{"compound": "an O vacancy with added N near the interface of amorphous Al2O3 on amorphous InGaZnO4", "system": "0.2 Å into the amorphous InGaZnO4 from interface 1", "method": "r²SCAN", "remark": "one site in one model; shallow levels aren't counted; the defect moves or rebonds away from this site; includes a wider rearrangement of the stack; a more oxidized form may be more stable; its depth differs with its charge", "most stable defect charge state with the Fermi energy at the amorphous InGaZnO4 valence-band edge [e]": 5}
{"compound": "an O vacancy with added S near the interface of amorphous SiO2 on amorphous InGaZnO4", "system": "1.6 Å into the amorphous SiO2 from interface 1", "method": "HSE06", "remark": "one site in one model; shallow levels aren't counted", "most stable defect charge state with the Fermi energy at the amorphous InGaZnO4 valence-band edge [e]": 2, "stable charge state with the Fermi level at the conduction band minimum of a-InGaZnO4 [e]": 0.00}